Cs2TiF4Cl2 (C2/m) by PET-OMat-S (machine-learned potential) (remark: doubtful: it relaxed to a cell whose proportions differ from the given one's by over 8%) -> lowest q = 0 optical phonon frequency ν_opt (minus sign if imaginary) 43.11 cm-1
Sc6N3S2O (C2/m, No. 12) by r2SCAN+rVV10 -> average DOS within approximately ±0.4 eV of the Fermi level 0.292 states/eV per atom
BaPbGe2O6 (Fm-3m, No. 225) by DFT-PBEsol -> formation energy -1.82 eV/atom
TiNiCo5 (P4/mmm, No. 123) by WC (remark: doubtful: it includes the strain energy of another functional's geometry) -> formation energy 0.23 eV/atom
Zr3Cu2AuAl3 (P-62m, No. 189) by DFT-PBEsol -> volume 16.9 Å³ per atom
CoPtAl2 (Pmc21, No. 26), in the CoCuAl2 lattice by DFT-r2SCAN -> calculated bandgap 0.00 eV
CdGa4P4Se (R3m), +3.6% shear strain between [1-100] and [11-20] by CHGNet 0.3.0+D3(BJ) (machine-learned potential) -> energy difference ΔE with respect to the unstrained lattice 1.126 meV/atom, shear component of the stress tensor 0.447 GPa
ordered Ga0.5Al0.5BN2 (Pm, No. 6), +3% (010) biaxial strain, out-of-plane dimension fixed by DFT-HSE06 -> calculated Eg^dir 4.890 eV, energy difference ΔE with respect to the unstrained lattice 32.39 meV/atom, average in-plane normal stress (+ tensile, − compressive) 20.32 GPa
ordered Cs0.5Rb0.5BrF (I4mm, No. 107) by r2SCAN+D3(BJ) -> volume 28.3 Å³ per atom
Sr3CaN2Br2 (R-3m) by DFT-PBEsol -> calculated bandgap 1.19 eV
Nb6C2ON3 (Cm) by DFT-PBEsol -> volume 11.5 Å³ per atom
ScLiZnAl (F-43m) by DFT-HSE06 -> bulk modulus B 70 GPa
W3Ni2 (C2/m) by TM (remark: doubtful: it includes the strain energy of another functional's geometry) -> formation energy 0.06 eV/atom
La2RhSe (P4/mmm) by DFT-PBEsol -> volume 26.3 Å³ per atom
1T-VSe2 (P-3m1, No. 164), ε_[0001] = +1%, uniaxial by HSE12s -> calculated bandgap 0.00 eV
NbMoGe2Si2 (Amm2, No. 38) by r2SCAN+SOC -> volume 14.8 Å³ per atom